DFT results

Calculations on the (110) surface of ZnMoO4 (P2/c) (7.2 Å film) with GGA-PBEsol yield an electron affinity of 5.53 eV.